crystal	system	theory	remark	E_ads (negative for stable adsorption) [eV]
S atom adsorbed on the amorphous SiO2 surface at 4.1 OH/nm²	coverage of 0.69 × 10¹⁴ cm⁻²	HSE06-D3//r2SCAN+rVV10	the same calculation in r2SCAN+rVV10 missed its lab check; one small patch, and a learned potential made the glass; the surface is metastable, as it has a lower form; a bond of the surface opens	-1.67